Simulation summary

crystal & symmetry & theory & result \\
\hline
CsPrSiTe4 & P21/m & r2SCAN+rVV10 & m_e* (DOS) 0.80 m₀; effective density of states at the conduction band edge at 300 K 1.8e+19 cm⁻³; energy separation to the next conduction band 0.32 eV; hole mass 0.68 m₀; effective hole mass for density of states calculations 1.3 m₀; effective density of states in the valence band at 300 K 3.8e+19 cm⁻³ \\
Ra2LuO3Cl & P4/nmm & r²SCAN & electron mass m* in the basal (ab) plane 0.50 m₀; electron mass parallel to the c-axis 2.1 m₀ \\
Sr9Cu2Zn4O14 & C2/m & r²SCAN & shear modulus μ 43.0 GPa; Young's modulus of elasticity 112 GPa; Poisson's coefficient ν 0.30; density ρ 5.21 g cm⁻³; bulk modulus (K) 92.4 GPa; universal anisotropy index (5G_V/G_R + K_V/K_R − 6) 0.14 \\
Ca11Fe2N10 & Cm & r²SCAN & pressure derivative of the band gap -69.4 meV/GPa; calculated volume deformation potential of the band gap a_V 4.00 eV; calculated volume deformation potential of the minimum direct band gap 4.00 eV; slope of ln(magnetic moment) vs. ln(volume) 0.24; bulk modulus (K) 57.6 GPa \\
PuTiF7 & P2_1 & r²SCAN & formation energy -3.89 eV atom⁻¹ \\
Ba3PdGa3 & Cmcm & r²SCAN & resistivity–mean free path product along the worst axis 36.8 ×10⁻¹⁶ Ω m² \\
Rb3K4AgBr8 & C2/m & r2SCAN+rVV10 & c-axis hole effective mass 4.7 m₀; hole effective mass along the b axis 12 m₀ \\
La2Ag4InAl3 & P-4m2 & r²SCAN & stiffness coefficient c11 118 GPa; stiffness coefficient c12 49.0 GPa; stiffness coefficient c13 68.7 GPa; stiffness coefficient c33 108 GPa; stiffness coefficient c44 40.0 GPa; stiffness coefficient c66 28.4 GPa \\
Rb2PmTbO4 & P2/m & r²SCAN & hole effective mass m_h* at 10° from [100] 1.9 m₀; hole effective mass along the b axis 2.3 m₀; effective hole mass along a direction tilted 10° from the normal to the a–b plane 4.0 m₀ \\
Mg2Ru5P3 & Cmc21 & r²SCAN & nearest-neighbour Ru–P distance 2.28 Å; nearest-neighbour Mg–P distance 2.51 Å; nearest-neighbour Mg–Ru distance 2.68 Å \\
LiH2PO2 & C2/m & r2SCAN+rVV10 shifted to the HSE06 gap & optical absorption edge at 1 μm⁻¹ (direct transitions only) 7.14 eV; calculated absorption onset energy minus bandgap 0.39 eV; optical absorption edge at 10 μm⁻¹ (direct transitions only) 7.51 eV; direct optical absorption coefficient α at λ = 589 nm 0.00 per μm; ideal PCE at 0.5 μm absorber thickness (direct transitions only) 0.0 % \\
LaYSbAs & R3m & r2SCAN+rVV10 & atomic volume 29.4 Å^3/atom \\